DFT results

Within r²SCAN+U, CdPuO4 (Cmmm) is found to have a sizes of spin moments (with spin-orbit coupling, Pu) of 1.79 μB.
Ba₃NiSb₂O₉ (#164) was studied in r²SCAN+U, where its sizes of spin moments (with spin-orbit coupling, Ni) equals 1.73 μB.
Within r2SCAN, VIr₂Zn₂ (#65) is found to have a sizes of spin moments (with spin-orbit coupling, V) of 0.59 μB.
Within r²SCAN+U, Ni2PtNpO8 (Cmmm) is found to have a sizes of spin moments (with spin-orbit coupling, Ni) of 1.56 μB, a sizes of spin moments (with spin-orbit coupling, Np) of 1.03 μB and a net spin moment (with spin-orbit coupling) of 4.98 μB per formula unit.
Within r²SCAN+U, Rb₃WF₈ (#36) is found to have a sizes of spin moments (with spin-orbit coupling, W) of 0.47 μB and a net spin moment (with spin-orbit coupling) of 0.99 μB per formula unit.
Within r2SCAN, Ce2TiTaN5 (Cmc21) is found to have a sizes of spin moments (with spin-orbit coupling, Ce) of 0.59 μB and a net spin moment (with spin-orbit coupling) of 1.46 μB per formula unit.
Within r2SCAN, VCo₂Pt₆ (#12) is found to have a sizes of spin moments (with spin-orbit coupling, V) of 1.32 μB, a sizes of spin moments (with spin-orbit coupling, Co) of 2.10 μB, a sizes of spin moments (with spin-orbit coupling, Pt) of 0.16 μB and a net spin moment (with spin-orbit coupling) of 3.38 μB per formula unit.
Within r²SCAN+U, Li₂CaPuCl₈ (#2) is found to have a sizes of spin moments (with spin-orbit coupling, Pu) of 3.67 μB and a net spin moment (with spin-orbit coupling) of 3.85 μB per formula unit.
NaYbP₂S₆ (#2) was studied in r2SCAN, where its sizes of spin moments (with spin-orbit coupling, Yb) equals 0.60 μB and its net spin moment (with spin-orbit coupling) equals 0.88 μB per formula unit.
CsYPuI₆ (#149) was studied in r²SCAN+U, where its sizes of spin moments (with spin-orbit coupling, Pu) equals 5.44 μB and its net spin moment (with spin-orbit coupling) equals 5.86 μB per formula unit.
La₃Re₂O₁₀ (#12) was studied in r2SCAN, where its sizes of spin moments (with spin-orbit coupling, Re) equals 0.15 μB.
Within r²SCAN+U, CoPtSnO₆ (#102) is found to have a sizes of spin moments (with spin-orbit coupling, Co) of 2.99 μB and a sizes of spin moments (with spin-orbit coupling, Pt) of 0.20 μB.
Tl₃BiNp₂S₆ (#12) was studied in r²SCAN+rVV10, where its sizes of spin moments (with spin-orbit coupling, Np) equals 3.41 μB.
Within r2SCAN, Hf₂TiRu (#123) is found to have a sizes of spin moments (with spin-orbit coupling, Ti) of 1.14 μB.
Within r²SCAN+rVV10, Rb3UNp2S6 (C2/m) is found to have a sizes of spin moments (with spin-orbit coupling, U) of 2.38 μB, a sizes of spin moments (with spin-orbit coupling, Np) of 3.54 μB and a net spin moment (with spin-orbit coupling) of 10.64 μB per formula unit.
Within r²SCAN+rVV10, CsBa₂US₅ (#71) is found to have a sizes of spin moments (with spin-orbit coupling, U) of 1.07 μB.